Simulation summary

r²SCAN predicts that a neutral H interstitial in Ta3MoSi2 [Fmm2] (36-atom cell) has a density of states within about 0.4 eV of the Fermi energy of 0.617 states/eV per atom.

r²SCAN+SOC gives a (110) slab of InMgRhZr [F-43m] (4.6 Å thick) an E_vac − E_F of 3.86 eV.